Computed values

bare Cu(100), ordered monolayer of the thiol C12H26S (R-SH → RS* + ½ H2, R = dodecyl), 4.51 molecules per nm², 2 per cell by rev-vdW-DF2 (remark: this kind of calculation missed its lab check; without the metal adatoms that real thiolates bind; such changes were mostly too negative) -> change in work function on coating -1.91 eV
clean α-Al2O3(0001) surface, ordered monolayer of the thiol C11H22S (R-SH → RS* + H*, R = undec-10-enyl, H* on a surface anion), 5.11 molecules per nm², 1 per cell by r2SCAN+rVV10 on rev-vdW-DF2 geometries (remark: this kind of calculation missed its lab check; such changes were mostly too negative) -> change in work function on coating (the step in the vacuum level, with no band bending) 0.99 eV